First-principles data

1. α-Ga2O3 in R-3c, Ta at the Ga position, chemical potentials referenced to the elemental phases: rev-vdW-DF2 with HSE06 band edges (remark: not checked against measurements) defect formation energy with EF halfway between the VBM and CBM -3.59 eV, energetically most favorable charge state, Fermi level halfway between VBM and CBM 2 e
2. rutile-phase TiO2 doped substitutionally with 1 Al in place of Ti and interstitially with 1 Li per 16 formula units, T = 0 K, single domain, strain fixed at the zero-stress geometry, most favorable configuration found, SG Cm, ideal rutile cell axes, a ≤ b: r2SCAN+rVV10 with PBEsol's Born charges and ε∞ (remark: this method missed its lab check; the rutile cell can't hold a distortion that may lower it; undoped rutile TiO2 comes out much too soft) mean static relative permittivity 102, static κ along the a axis 80.9, static permittivity εb 84.9, static dielectric tensor component εcc 142
3. wurtzite ZnO in P63mc, N on O's site, net spin 2 μB at charge +1 and 1 μB at charge 0: HISS (remark: one charge is never the lowest (negative U); this method missed its lab check) E(0/+) - E_VBM 0.87 eV, donor ionization energy (0/+) 2.59 eV
4. pristine (0001) facet of α-phase Al2O3, surface O atom (bonded to 5 Al; 2.2 Å below the adsorbate-free surface's top heavy atom) beside reacted ZnMe2 (split into CH3Zn (on O) and CH3 (on Al)), areal coverage of 0.73 per square nanometer: r2SCAN+rVV10 (remark: other products may be lower) minimum O–Al bond length 1.87 Å, largest bond length d(O–Al) 2.17 Å
5. HfO2 in Pca21, Mg on Hf's site next to interstitial H, in its lowest form at each charge: HSE06 (remark: the pair may not be bound; not checked against measurements) minimum principal component of the elastic dipole tensor, charge state -3, Fermi level at the valence band maximum (positive for expansion) 0.9 eV, intermediate principal value of the force dipole tensor (elastic dipole, positive for dilation of the crystal) in the -3 charge state, EF at the valence band top 12.3 eV, highest principal component of the elastic dipole tensor, P_max (charge state -3, Fermi level at the valence band maximum, positive for expansion of the host) 15.2 eV
6. bare W(110) versus amorphous SiO2 with 4.1 OH per nm², initial uptake of HfI4 after the inhibitor bis(dimethylamino)dimethylsilane (100 Pa; a full layer wherever it stays), precursor at 10 Pa: transition-state theory on optB88-vdW//r2SCAN+rVV10 (no better than guessing on published processes) (remark: r2SCAN+rVV10 missed its lab check on sticking probabilities; first steps on ideal surfaces, not a film's selectivity; one patch of a glass that a learned potential made; the limits are for a further step that takes 1 s or no time; the reference surface relaxed to a lower form; the slab has a lower form; this approach missed its lab check on selectivity; uptake on SiO2 may be too high; uptake on W(110) is rough) lower bound on log10(r_uptake on W(110) / r_uptake on SiO2) at 150 °C -11.3, lower bound on log10(r_uptake on W(110) / r_uptake on SiO2) at 250 °C -8.9, lower bound on log10(r_uptake on W(110) / r_uptake on SiO2) at 350 °C -7.4, upper bound on log10 of the uptake-rate ratio, W(110) to SiO2, at 150 °C -3.3, upper bound on log10 of the uptake-rate ratio, W(110) to SiO2, at 250 °C -2.5, upper bound on log10 of the uptake-rate ratio, W(110) to SiO2, at 350 °C -2.0
7. near-interface O vacancy in Al2O3/4H-SiC(0001), 0.5 Å into the amorphous Al2O3 from interface 2, the C face, (000-1), of 4H-SiC against Al2O3, at a site bonded to 1 Al + 1 C: HSE06 (remark: one site in one model) integrated spin density in charge state +2 0.00 μB, minimum C-Al distance across the vacancy (q = +2) 4.30 Å
8. w-Al0.75Sc0.25N with 6.25% Hf and 2.08% compensating vacancies on the cation sublattice, no applied stress, one SQS realization with cell contents Al32Sc12Hf3N48, uniformly poled (one domain): r²SCAN (remark: not checked against measurements) C11 305 GPa, C12 150 GPa, C13 125 GPa, C33 219 GPa, C44 107 GPa
9. dried a-SiO2 with strained, exposed Si atoms and 1.4 free OH groups per nm², F atom (in C2F3O2; bonded to C; one of 3 alike) of reacted CF3COOH (split into C2F3O2 (on Si) and H (on O)), areal coverage of 0.69 per square nanometer: PBEsol ΔSCF on r2SCAN+rVV10 geometries (remark: not checked against measurements; one small patch, and a learned potential made the glass; the surface is metastable, as it has a lower form; other products may be lower) F 1s binding energy shift relative to F bonded to C in gas-phase CF3COOH -0.43 eV
10. a 2-atom Bi cluster on monolayer h-BN, lowest flat-lying form: r2SCAN+rVV10 minimum Bi–Bi distance within the cluster 2.67 Å, d_min(N_surf) 3.68 Å, sum of the Bader charges of the cluster atoms 0.05 e, μ_spin(cluster), Hirshfeld 0.0 μB, cluster adhesion energy referenced to the unrelaxed gas-phase cluster in its supported shape (positive means bound) 0.34 eV
11. Ta2N in P-3m1, randomly placed Cu atoms on Ta sites, 3.0 per 100 lattice sites, or 5% of the Ta sites, atoms at rest, averaged over directions: LDA + Kubo-Greenwood on PBEsol geometries (remark: not checked against measurements) ρ_res 52.8 micro-ohm cm, specific residual resistivity of the defects ρ0/c 17 μΩ cm per % of sites
12. two-atom system of uncharged Ti and Y in free space, lowest state found, head-on (180° c.m. scattering), c.m. energies: scalar-relativistic r2SCAN (remark: not checked against measurements; r2SCAN's free Ti atom has a configuration that isn't the lowest in CCSD(T)) classical turning point at 1 eV 1.845 Å, classical turning point at 3 eV 1.724 Å, classical turning point at 10 eV 1.535 Å, classical turning point at 30 eV 1.314 Å, classical turning point at 100 eV 1.046 Å, classical turning point at 300 eV 0.810 Å
13. amorphous In-Ga-Zn oxide (In:Ga:Zn = 1:3:2), O atom (bonded to 1 In, 2 Ga and 1 Zn at 1.88 to 2.30 Å), defect-free, quenched sample 3: LAK on r2SCAN geometries (remark: such values missed their lab check; a learned potential made the glass) ¹⁷O C_Q -1.93 MHz
14. surface-bound CH2NH on silicon-terminated C54-TiSi2(111): detailed balance with unit sticking on r2SCAN+rVV10//rev-vdW-DF2 (remark: the same calculation in rev-vdW-DF2 missed its lab check on binding energies) log10(k_des/s⁻¹) at 200 °C -2.1, log10(k_des/s⁻¹) at 300 °C 1.4, log10(k_des/s⁻¹) at 400 °C 3.8
15. AlN(0001) with 3/4 ML NH2 and 1/4 ML NH3 on the top-layer Al atoms, reaction N-H* + Ru(EtCp)2 → N-Ru(EtCp)* + EtCpH (Ru(EtCp)2 = bis(ethylcyclopentadienyl)ruthenium), 1.00 nm² supercell, gas pressure 10 Pa: transition-state theory on rev-vdW-DF2//r2SCAN+rVV10 (remark: this method missed its lab check on sticking probabilities; a lower path may exist; the polar slab has an unscreened field) log10 kr (reverse reaction, kr in s⁻¹) at 250 °C 12.5, base-10 logarithm of the reactive sticking coefficient, 250 °C -30.8
16. intermediate in the aqueous cleavage of the Si-O bond of Si(CH3)-O at a corner of the cage Si4O6, whose other corners bear H (a cluster model of a low-k organosilicate) by F⁻, 3 further explicit waters, etchant at 1 mol/L, associative path; at this point: adduct: B3LYP-D4/C-PCM silicon–oxygen separation along the bond to the leaving group 1.698 Å, new-bond length d(Si–F) 1.755 Å, angle between the newly bound group and the leaving group at the reaction center 90 deg